Calculated properties

W-Ir-Rh compound W$_{2}$IrRh (I4/mmm), (100) slab, 3.9 Å film; r²SCAN; average nearest-neighbor distance: 2.590 Å; z$_{max}$ − z$_{min}$ of the slab's atomic positions: 2.158 Å; separation of the closest pair of atoms: 2.574 Å